formula	symmetry	system	method	remark	E_surf [J/m^2]
BiSc3Te2	P63/mmc	(20-21) surface	r²SCAN	-	0.8
CaMnO2	No. 166	(10-14) facet	r²SCAN	-	0.7
BaGe7P12	No. 148	(01-12) facet	r2SCAN+rVV10	may be polar	0.9
CuIn5Te8	No. 81	(101) facet	r2SCAN+rVV10	-	0.5
YZnAsO	No. 129	(101) facet	r²SCAN	-	0.9
CaNiIn4	No. 63	(010) facet, NSP calculation	GGA-PBEsol	-	0.9
Y5GeS4	No. 87	(001) facet	r²SCAN	-	0.7
Li2ZrN2	No. 164	(0001) facet	r²SCAN	-	0.5
MnCo3Ge2	No. 164	(11-20) facet	r²SCAN	-	1.6
Mn2In2Ge	No. 164	(01-12) facet	r²SCAN	-	0.8
kesterite AgCuZnSnSe4	-	(101) facet	r2SCAN+rVV10	-	0.5
ScHf2N3	No. 12	(10-1) facet	r2SCAN+rVV10	-	1.9